r2SCAN predicts that MgTi3N4 (space group Cmmm) has a crystal elongation from the Wulff construction of 1, a flatness of the Wulff construction of 1.02, a weighted surface energy of the Wulff shape of 1.39 J/m2, a 5 nm particle formation energy of -1.646 eV/atom and a sphericity of the Wulff shape of 0.81.